Computed values

Calculations on niobium pentoxide [Pmm2, orthorhombic] (biaxially strained by -1% in the (010) plane) with SevenNet-0 (machine-learned potential) yield a strain energy per atom of 3.651 meV atom⁻¹ and a mean in-plane stress σ_∥ (positive = tensile) of -4.494 GPa. Calculations on BaSrHf2O6 [P4/mmm] (+0.8% biaxial strain in the (110) plane) with PET-OMat-S+D3(BJ) (machine-learned potential) yield a strain energy per atom of 0.330 meV atom⁻¹ and a mean in-plane stress σ_∥ (positive = tensile) of 2.462 GPa. Calculations on Ge3Si3N8 [Cc] (-0.75% biaxial strain in the (001) plane) with PBE yield a strain energy per atom of 1.631 meV atom⁻¹ and a mean in-plane stress σ_∥ (positive = tensile) of -2.979 GPa. With PBEsol, we obtain for Sc2AlN3 [P-3m1, trigonal] (+3% strain along [1-100], no Poisson relaxation) a strain energy per atom of 11.94 meV atom⁻¹ and a uniaxial tensile stress (negative in compression) of 12.39 GPa. Calculations on NbZrSi2O8 [I-4m2, tetragonal] (biaxially strained by +3% in the (110) plane) with PBEsol (remark: doubtful) yield a strain energy per atom of 17.27 meV atom⁻¹. Calculations on Cd6Se5Te [Cm, monoclinic] (biaxially strained by +2.25% in the (010) plane) with Stillinger-Weber (force field) yield a strain energy per atom of 8.884 meV atom⁻¹ and a mean in-plane stress σ_∥ (positive = tensile) of 2.163 GPa. Calculations on beta-germanium nitride [P6_3/m, hexagonal] (biaxially strained by +1% in the (0001) plane) with PET-OMat-S (machine-learned potential) yield a strain energy per atom of 3.049 meV atom⁻¹ and a mean in-plane stress σ_∥ (positive = tensile) of 3.784 GPa. With PBEsol, we obtain for Li2AgHF2 [P-3m1] (+1.5% biaxial strain in the (0001) plane) a strain energy per atom of 1.043 meV atom⁻¹ and a mean in-plane stress σ_∥ (positive = tensile) of 1.649 GPa.